DFT results

formula, system, method, remark, stable charge q between the valence and conduction band edges of a-InGaZnO₄ [e]
an O vacancy near the interface of amorphous Al2O3 on amorphous InGaZnO4, 0.7 Å into the amorphous InGaZnO4 from interface 2, HISS, one site in one model; shallow levels aren't counted; a lower structure may be missing, 2
an O vacancy with added 2 H near the interface of amorphous HfO2 on amorphous InGaZnO4, 5.7 Å into the amorphous HfO2 from interface 1, HISS, one site in one model; shallow levels aren't counted; the passivant doesn't stay bonded at the defect; includes a wider rearrangement of the stack, 4